Relaxed structures from a DFT study of Nb on Hf's site next to Sr on Hf's site in HfO2 (P21/c)

They can include metastable forms, forms that only their symmetry keeps from distorting, and reference structures, such as a clean host or a free molecule. Many lattices were held, and may come from another functional. Learned potentials proposed many of the starting structures, and made any amorphous part.

A supercell with the defect (46 Hf, 1 Nb, 96 O and 1 Sr atoms, charge -2, net moment 1 μB), relaxed in HSE06:
144
Lattice="-4.2489 10.3633 -5.2169 4.2489 10.3633 5.2169 11.0918 -5.1816 -5.2374" pbc="T T T"
Hf 7.675 5.369 -8.938
O 6.149 6.508 -7.933
O 6.633 3.828 -7.739
O 6.648 9.025 -7.734
O 8.492 6.067 -7.075
O 8.472 0.86 -7.04
O 3.353 6.028 -7.011
O 8.42 11.256 -6.963
Hf 5.077 4.962 -6.756
Hf 5.083 10.146 -6.768
Hf 7.307 2.365 -6.323
Hf 2.188 7.556 -6.295
Hf 7.31 7.554 -6.325
O 3.93 3.424 -6.066
O 9.016 3.451 -6.061
O 9.03 8.63 -6.051
O 8.992 -1.711 -6.036
O -1.195 8.637 -6.024
O 3.915 8.636 -6.036
O 10.642 -3.971 -5.353
O 5.743 1.251 -5.354
O 10.836 1.278 -5.366
O 0.787 11.47 -5.403
O 0.629 6.418 -5.328
O 5.736 6.433 -5.343
O 10.835 6.453 -5.308
O 5.734 11.612 -5.331
O 10.849 11.63 -5.346
O 6.227 3.929 -5.144
O 1.117 9.037 -5.086
O 6.222 9.104 -5.121
O -2.53 12.135 -4.504
O 8.041 1.728 -4.435
O 2.936 6.918 -4.42
O 8.037 6.904 -4.439
O 2.951 12.101 -4.408
O 8.02 12.116 -4.389
Hf 9.779 -2.387 -4.176
Hf 4.66 2.807 -4.155
Hf 9.763 2.812 -4.169
Hf 9.753 13.161 -4.158
Hf -0.461 7.984 -4.129
Hf 4.663 7.978 -4.147
Hf 9.764 7.988 -4.149
Sr -0.485 13.082 -4.111
Hf 4.652 13.173 -4.138
Hf 6.878 0.215 -3.703
Hf 11.978 0.241 -3.69
Hf 1.769 5.394 -3.695
Hf 6.865 5.39 -3.711
Hf 11.973 5.411 -3.709
Hf 1.798 10.563 -3.686
Hf 6.869 10.576 -3.702
Hf 11.979 10.575 -3.708
Hf 6.871 15.769 -3.697
O 3.531 4.377 -3.509
O -1.621 9.546 -3.451
O 8.594 -0.869 -3.431
O 8.594 4.322 -3.444
O 3.508 9.485 -3.415
O 8.592 9.507 -3.434
O 3.49 14.687 -3.423
O 8.6 14.698 -3.439
O 5.312 1.329 -2.761
O 10.387 1.359 -2.73
O 0.178 6.495 -2.73
O 5.316 6.517 -2.731
O 10.397 6.525 -2.727
O 5.327 11.702 -2.726
O 10.41 11.691 -2.741
O 5.31 16.886 -2.726
O 5.801 3.825 -2.566
O 0.333 11.544 -2.559
O 5.789 -1.34 -2.502
O 0.662 3.854 -2.524
O 10.894 3.856 -2.519
O 0.67 8.977 -2.502
O 5.804 9.018 -2.507
O 10.885 9.027 -2.492
O 5.79 14.211 -2.5
O 0.767 14.303 -2.369
O 2.505 0.852 -1.806
O 7.628 0.866 -1.832
O 7.608 6.037 -1.821
O 12.689 6.046 -1.825
O 2.505 6.076 -1.823
O 7.601 11.206 -1.797
O 2.615 11.282 -1.812
O 2.532 16.446 -1.817
Hf 4.238 -0.234 -1.537
Hf 4.216 4.926 -1.546
Hf -0.885 4.952 -1.526
Hf 9.327 4.966 -1.544
Hf 4.244 10.147 -1.522
Hf 9.323 10.138 -1.533
Hf -0.874 10.162 -1.531
Hf -0.91 15.348 -1.537
Hf 4.215 15.333 -1.535
Nb 1.318 2.351 -1.088
Hf 6.442 2.382 -1.094
Hf 11.524 2.392 -1.086
O 2.971 3.462 -1.062
Hf 6.423 7.534 -1.083
Hf 1.329 7.551 -1.088
Hf 11.541 7.559 -1.087
Hf 1.343 12.741 -1.074
Hf 6.441 12.738 -1.087
Hf 1.332 17.919 -1.094
O 8.207 3.428 -0.834
O 13.259 3.46 -0.819
O 8.155 8.618 -0.826
O 3.045 8.659 -0.811
O 3.071 13.833 -0.787
O 9.969 6.433 -0.123
O 4.828 6.462 -0.112
O 4.89 11.615 -0.1
O 5.493 4.018 -0.024
O 10.471 3.942 0.111
O 0.208 3.959 0.099
O 0.226 9.131 0.105
O 5.363 9.108 0.112
O 10.443 9.107 0.108
O 5.376 14.28 0.107
O 0.238 19.455 0.103
O 0.226 14.283 0.161
O 7.17 6.89 0.79
O 12.252 6.936 0.813
O 2.019 6.983 0.824
O 2.077 12.087 0.811
O 7.184 12.097 0.805
O 2.061 17.266 0.804
Hf 3.78 7.996 1.078
Hf 8.884 7.975 1.068
Hf 3.799 13.181 1.089
Hf 5.976 5.365 1.515
Hf 6.014 10.581 1.532
O 2.593 4.542 1.847
O 2.611 9.524 1.792
O 7.73 9.492 1.778
O 2.596 14.664 1.81
O 4.449 6.555 2.504
O 4.458 11.712 2.508
O 4.921 9.045 2.718
Hf 3.335 10.15 3.691
